Simulation summary

Formula	System	Theory	Remark	Result
bare Si₀.₅Ge₀.₅(100) in the p(2×2) buckled-dimer reconstruction	reaction Ge2H6 → GeH2* + H* + GeH3* (in which further bonds part too), 1.22 nm² supercell	r2SCAN+rVV10	this method missed its lab check on barriers; a lower path may exist; one random arrangement of the alloy	activation energy from the adsorbed state 0.65 eV; energy of the transition state with respect to the separated reactants -0.06 eV
OH/H₂O-terminated GaN(0001), with OH on 3/4 and H₂O on 1/4 of the topmost Ga atoms	reaction O-H* + SiMe3(NMe2) → O-SiMe3* + HNMe2 (SiMe3(NMe2) = (dimethylamino)trimethylsilane), 1.05 nm² supercell	ωB97M-V//r2SCAN+rVV10	r2SCAN+rVV10 missed its lab check on barriers; the polar slab has an unscreened field; the saddle may be that of another motion; the slab has a lower form	activation energy from the adsorbed state 1.31 eV; energy of the transition state with respect to the separated reactants 0.66 eV
amorphous SiO₂ surface with 1.4 free OH/nm²	etch step (*O)3Si(OH) + HF(g) → (*O)2SiF(OH) + *OH (HF breaking the Si-O back bond, with a neighbouring group of the surface as the proton's relay), initial d(Si-O) = 1.62, 1.63, 1.65, 1.66 Å at the reacting Si, 1.63 Å bond broken, cell area 1.45 nm²	RPBE//r2SCAN+rVV10	r2SCAN+rVV10 missed its lab check on barriers; one patch of a glass that a learned potential made; one site of one small amorphous model; other bonds change too; the surface is metastable, as it has a lower form	activation barrier relative to the adsorbed reactants 1.62 eV; energy of the transition state with respect to the infinitely separated reactants 1.56 eV; backward activation energy Ea,b 2.30 eV
Si(100)-(2×1), with one F on each dimer atom	etch step (*Si)2(*SiF)SiF + HF(g) → (*Si)(*SiF)SiF2 + *SiH (HF breaking the Si-Si back bond), 1.18 nm² cell	rev-vdW-DF2//r2SCAN+rVV10	r2SCAN+rVV10 missed its lab check on barriers	activation barrier relative to the adsorbed state 1.48 eV; ETS − E_separated reactants 1.15 eV; activation barrier in the reverse direction 1.82 eV
NH₂/NH₃-terminated AlN(0001), with NH₂ on 3/4 and NH₃ on 1/4 of the topmost Al atoms	reaction N-H* + MoO2Cl2 → N-MoOCl2(OH)*, 1.00 nm² supercell	HSE06-D3(BJ)//r2SCAN+rVV10	r2SCAN+rVV10 missed its lab check on barriers; a higher saddle may lie on the way; includes a surface proton's move; other bonds change too; the polar slab has an unscreened field	activation energy from the adsorbed state 0.51 eV
clean W(110)	reaction C4H10O3P* + H2 → BuPO3H2 + H* at a full inhibitor layer of butylphosphonic acid (bound by BuPO3H2 → PC4H10O3* + ½ H2; 5.4 per nm²), 1.48 nm² supercell	optB88-vdW//r2SCAN+rVV10	r2SCAN+rVV10 missed its lab check on layers' densities and losses	activation energy from the adsorbed state 1.41 eV; energy of the transition state with respect to the separated reactants 1.49 eV; ΔEr for forming the adsorbed products from the non-interacting reactants 1.06 eV; reaction energy from the separated reactants to the separated products 2.87 eV; overall reaction energy, separated reactants to separated products (annealed surface) 2.64 eV; desorption energy E_des of the gas-phase product 1.81 eV
monoclinic HfO₂(1̄11) hydroxylated with 2.3 terminal OH, 2.3 bridging OH and 2.3 H₂O per nm²	etch step *Hf + *OH + HF(g) + NH3(g) → *Hf-F + H2O(g) + NH3(g) (HF turning OH into H2O, with NH3 as the proton's relay), 1.31 nm² surface cell	r2SCAN+rVV10	not checked against measurements; a higher saddle may lie on the way; the saddle covers only a later part of the step	energy barrier from the start of the reaction path 0.08 eV; ETS − E_separated reactants -2.15 eV
OH-covered Cu₂O(100) (5.6 bridging OH per nm²), a model for native Cu oxide	reaction O-H* + Mo(C6H6)2 → O-Mo(C6H6)(C6H6·H)*, 1.43 nm² supercell	optB88-vdW//r2SCAN+rVV10	r2SCAN+rVV10 missed its lab check on barriers; a lower path may exist	activation energy from the adsorbed state 1.54 eV
SrO termination of the clean tetragonal SrTiO₃(001) surface	etch step PF3(g) → F (on 3 Sr and 1 Ti) + PF2 (on 1 O and 2 Sr) (PF3 breaking its P-F bond), 1.21 nm² surface cell	rev-vdW-DF2//r2SCAN+rVV10	not checked against measurements; the path starts from an adduct; the saddle covers only a later part of the step; the saddle may be that of another motion	energy barrier from the start of the reaction path 0.04 eV; ETS − E_separated reactants -2.60 eV; largest cumulative energy rise between any state and a later one on the reaction pathway 0.04 eV
clean TiN(100)	reaction [C4H9S]* + Ru(dmbd)(CO)3 → [C4H9S]Ru(dmbd)(CO)2* + CO (Ru(dmbd)(CO)3 = tricarbonyl(2,3-dimethylbutadiene)ruthenium) at a full inhibitor layer of butanethiol (bound by BuSH → C4H9S* + ½ H2; 5.6 per nm²), less one molecule per cell,, 1.78 nm² supercell	r2SCAN+rVV10	not checked against measurements; from a constrained structure, not a true saddle; its electronic state is in doubt; the reference layer relaxed to a lower form	activation energy from the adsorbed state 2.72 eV
LaF₃(0001) slab	ligand transfer F* + SiHCl(CH3)2 → Cl* + SiHF(CH3)2, which hands Cl to a top La atom (originally bonded to 9 F), 1.33 nm² surface cell	r2SCAN+rVV10	this method missed its lab check on barriers	activation barrier relative to the adsorbed state 0.57 eV; ETS − E_separated reactants -0.05 eV; reverse reaction barrier with the products still adsorbed 0.22 eV
β-Si₃N₄(0001) bearing 6.0 NH₂ groups and 6.0 NH groups per nm²	reaction N-BCl2* + N2H4 → N-BCl(NHNH2)* + HCl (co-reactant's ligand exchange; following N-H* + BCl3 → N-BCl2* + HCl; the grafted B is bonded to one NH of the surface), 1.50 nm² surface cell	r2SCAN+rVV10	this method missed its lab check on barriers	activation barrier relative to the adsorbed state 0.57 eV; ETS − E(separated reactants) -0.59 eV; reverse activation barrier measured from the adsorbed final state 0.12 eV; overall energy barrier including desorption (largest rise from any state to a later one) 0.87 eV